amorphous InGaZnO4 (cooled at 3 K/ps), O atom (bonded to 2 In and 1 Ga at 1.82 to 2.20 Å), defect-free, quenched sample 7 | LAK on r2SCAN geometries (remark: such values missed their lab check; a learned potential made the glass) | ¹⁷O quadrupolar coupling constant C_Q: 4.99 MHz